Calculated properties

[PBEsol on HSE06 geometries] monoclinic HfO2 (P21/c, monoclinic), point defect Rh_i, charge 0, spin 1/2, about C1 symmetry, nucleus: Hf with 7 O at 2.04 to 2.24 Å, 4.05 Å from the atom with the most spin (remark: hardly checked against measurements for such a metal; this charge is never the stable one; the isotropic part lacks core polarization): A_iso(¹⁷⁷Hf) = 5.56 MHz, ¹⁷⁷Hf anisotropic hyperfine parameter b (A∥ = a + 2b) = 0.99 MHz